First-principles data

Si_Al at the metastable Σ5 (310)[001] STGB in θ-CuAl₂, substituted for Al where the boundary is most open, one solute atom per 0.91 nm² of grain boundary by r2SCAN (remark: not checked against measurements) -> ΔE_seg from a substitutional site in bulk CuAl₂ (negative = attractive) 0.05 eV
3-atom ruthenium cluster adsorbed on θ-TaN(0001) whose next N sites are all filled by NH, no reaction with the surface by RPBE (remark: the same calculation in r2SCAN+rVV10 missed its lab check; rests on an intact structure that is metastable against reacting with the surface; an idealized termination) -> energy of the heaped or upright form less the flat-lying form -1.68 eV